First-principles data

[DFT-r2SCAN] low-density amorphous InGaZnO4 (5.24 g/cm³), O atom (bonded to 2 Ga and 1 Zn at 1.84 to 2.06 Å), defect-free, melt-quenched sample 8 (remark: such values missed their lab check; a learned potential made the glass): ¹⁷O C_Q = 5.80 MHz, asymmetry parameter of the nuclear quadrupole interaction = 0.54